First-principles data

Within rev-vdW-DF2, the elementary step CH3C(O)CC(CH3)O* → CH3CCC(CH3)O* + O* at the Al/Ni-terminated (110) surface of NiAl (remark: this method missed its lab check) is found to have a transition-state energy relative to the adsorbed reactant of 0.65 eV.
the transfer of one hydrogen atom from a ligand of adsorbed Ir(acac)3 onto the Ir(111) surface to leave adsorbed Ir(CH3C(O)CC(CH3)O)(acac)2 (acac: acetylacetonate) was studied in r²SCAN+rVV10//rev-vdW-DF2 (remark: the same calculation in rev-vdW-DF2 missed its lab check), where its transition-state energy relative to the adsorbed reactant equals 0.50 eV and its energy of the activated complex relative to the reactant in the gas phase equals -2.56 eV.
Within RPBE//rev-vdW-DF2, the elementary step MoO(OH)Br2* → MoOBr2* + OH* on the Mo/N termination of β-Mo2N(001) is found to have a transition-state energy relative to the adsorbed reactant of 0.94 eV.
Within rev-vdW-DF2, Al(CH3)3F* dissociation to Al(CH3)3* + F* at the (0001) surface of ruthenium (remark: this method missed its lab check; a bond is so stretched that an adsorbate may be little more than its pieces; a pose with a barely broken bond is lower; only an estimate, as no saddle converged; the top lies below the separated reactants or products) is found to have a transition-state energy relative to the adsorbed reactant of 1.23 eV.
the decomposition of adsorbed CH3O to adsorbed CH3 and adsorbed O on the silicon-terminated (10-11) face of hexagonal MoSi2 was studied in rev-vdW-DF2 (remark: this method missed its lab check), where its transition-state energy relative to the adsorbed reactant equals 1.73 eV.
Within r²SCAN+rVV10//rev-vdW-DF2, the reaction AlH2(acac)* → AlH2* + acac* on Al/Sc-terminated Al3Sc(111) (acac: acetylacetonate) (remark: the same calculation in rev-vdW-DF2 missed its lab check) is found to have a transition-state energy relative to the adsorbed reactant of 0.35 eV and an energy of the activated complex relative to the reactant in the gas phase of -1.53 eV.
Within optB88-vdW//rev-vdW-DF2, SiCl4* dissociation into SiCl3* and Cl* on Si-terminated C54 TiSi2(111) with 8.8 Si adatoms per nm² (surface cell area 1.36 nm²) (remark: the same calculation in rev-vdW-DF2 missed its lab check on clean surfaces' barriers; DFT didn't follow the whole path) is found to have a transition-state energy relative to the adsorbed reactant of 0.64 eV, an E_a,rev (from separately adsorbed products) of 1.22 eV and an energy of the activated complex relative to the reactant in the gas phase of 0.14 eV.
the reaction H2* → 2 H* on Al-terminated θ-CuAl2(001) precovered with 2.7 (Cp) per nm² (surface cell area 1.83 nm²) was studied in r²SCAN+rVV10//rev-vdW-DF2 (remark: the same calculation in rev-vdW-DF2 missed its lab check on clean surfaces' barriers), where its transition-state energy relative to the adsorbed reactant equals 0.88 eV, its E_a,rev (from separately adsorbed products) equals 1.12 eV and its energy of the activated complex relative to the reactant in the gas phase equals 0.82 eV.
the dissociation step *CCCH2CHO → *CH2CHO + *C2 on the (110) facet of W was studied in RPBE//rev-vdW-DF2, where its transition-state energy relative to the adsorbed reactant equals 0.60 eV.
CH3CCHCCH(a) → CH3CCHC(a) + CH(a), NiSi(111), Ni/Si termination was studied in RPBE//rev-vdW-DF2, where its transition-state energy relative to the adsorbed reactant equals 1.58 eV.
Within r²SCAN+rVV10//rev-vdW-DF2, cyclo[CH2CH2CH2CHCH]_ads → cyclo[CH2CH2CHCHCH]_ads + H_ads at the molybdenum (321) surface (remark: the same calculation in rev-vdW-DF2 missed its lab check) is found to have a transition-state energy relative to the adsorbed reactant of 0.21 eV and an energy of the activated complex relative to the reactant in the gas phase of -1.98 eV.
the reaction cyclo[C(CHCH3)CHCHCHCH]* → cyclo[C(CCH3)CHCHCHCH]* + H* on Si-terminated CoSi2(111) was studied in RPBE//rev-vdW-DF2, where its transition-state energy relative to the adsorbed reactant equals 0.82 eV and its energy of the activated complex relative to the reactant in the gas phase equals 0.59 eV.
Within optB88-vdW//rev-vdW-DF2, scission of IrH* into Ir* and H* on an IrAl(110) surface exposing both Al and Ir (remark: the same calculation in rev-vdW-DF2 missed its lab check) is found to have a transition-state energy relative to the adsorbed reactant of 0.05 eV.
the reaction BH2F* → BHF* + H* on Rh(211) was studied in optB88-vdW//rev-vdW-DF2 (remark: the same calculation in rev-vdW-DF2 missed its lab check; further bonds break past the saddle; the top lies below the separated reactants or products), where its transition-state energy relative to the adsorbed reactant equals 0.04 eV and its energy of the activated complex relative to the reactant in the gas phase equals -1.89 eV.
Within RPBE//rev-vdW-DF2, TaNI4(ads) → TaNI3(ads) + I(ads) on ε-TaN(10-11) (N termination) is found to have a transition-state energy relative to the adsorbed reactant of 0.00 eV.
the surface reaction NbBr(ads) → Nb(ads) + Br(ads) on Si-terminated NbSi2(10-12) was studied in r²SCAN+rVV10//rev-vdW-DF2 (remark: the same calculation in rev-vdW-DF2 missed its lab check), where its transition-state energy relative to the adsorbed reactant equals 1.09 eV.
CHC(a) → C2(a) + H(a) on the (110) face of CsCl-prototype RuSi terminated by both Ru and Si was studied in optB88-vdW//rev-vdW-DF2 (remark: the same calculation in rev-vdW-DF2 missed its lab check; the surface itself rearranges), where its transition-state energy relative to the adsorbed reactant equals 1.40 eV.
the surface reaction PO* → O* + P* on the Si-terminated MnP-type RhSi(011) surface (axes b < a < c) was studied in r²SCAN+rVV10//rev-vdW-DF2 (remark: the same calculation in rev-vdW-DF2 missed its lab check), where its transition-state energy relative to the adsorbed reactant equals 1.14 eV.
Within r²SCAN+rVV10//rev-vdW-DF2, the reaction CHNH* → CNH* + H* on Si-terminated ZrSi2(021) (axes c < a < b) (remark: the same calculation in rev-vdW-DF2 missed its lab check) is found to have a transition-state energy relative to the adsorbed reactant of 1.07 eV.
Within RPBE//rev-vdW-DF2, CH2CCHC* dissociation to CHCCHC* + H* at the (0001) surface of cobalt is found to have a transition-state energy relative to the adsorbed reactant of 0.55 eV.
the decomposition of surface-bound H2 to 2 surface-bound hydrogen atoms on the Cu(111) facet was studied in optB88-vdW//rev-vdW-DF2 (remark: the same calculation in rev-vdW-DF2 missed its lab check), where its transition-state energy relative to the adsorbed reactant equals 0.67 eV and its energy of the activated complex relative to the reactant in the gas phase equals 0.62 eV.
Within RPBE//rev-vdW-DF2, W(OH)F4(a) → WF4(a) + OH(a) at the Si-terminated WSi2(112) surface, tetragonal polymorph is found to have a transition-state energy relative to the adsorbed reactant of 0.12 eV.
Within r²SCAN+rVV10//rev-vdW-DF2, the reaction Al(CH2CHCH2)(N(CH3)2)2* → Al(CH2CHCH2)(N(CH3)2)* + N(CH3)2* on Al/Rh-terminated RhAl(110) (remark: the same calculation in rev-vdW-DF2 missed its lab check) is found to have a transition-state energy relative to the adsorbed reactant of 0.91 eV and an energy of the activated complex relative to the reactant in the gas phase of -2.58 eV.
C6* chain scission to CCCC* and C2* over Al-terminated Al3Ti(110) (chain-C6: a chain of bare carbon atoms) was studied in optB88-vdW//rev-vdW-DF2 (remark: the same calculation in rev-vdW-DF2 missed its lab check), where its transition-state energy relative to the adsorbed reactant equals 0.94 eV.
Within optB88-vdW//rev-vdW-DF2, CH2NH2(ads) → CH2NH(ads) + H(ads) on TiSi(210) (Si termination, b < c < a setting) (remark: the same calculation in rev-vdW-DF2 missed its lab check) is found to have a transition-state energy relative to the adsorbed reactant of 1.12 eV.
the surface reaction Al(N(CH3)2)_ads → Al_ads + N(CH3)2_ads on Al/Co-terminated CoAl(110) was studied in rev-vdW-DF2 (remark: this method missed its lab check), where its transition-state energy relative to the adsorbed reactant equals 1.17 eV.
SiH2CH3(a) → SiHCH3(a) + H(a) on the Si-terminated (110) face of Mo3Si was studied in rev-vdW-DF2 (remark: this method missed its lab check; the top lies below the separated reactants or products), where its transition-state energy relative to the adsorbed reactant equals 0.09 eV.
the reaction Ti(CH3)(Cp)* → Ti(Cp)* + CH3* on N/Ti-terminated TiN(100) was studied in rev-vdW-DF2 (remark: this method missed its lab check; the saddle has no imaginary mode on a rigid slab), where its transition-state energy relative to the adsorbed reactant equals 1.25 eV.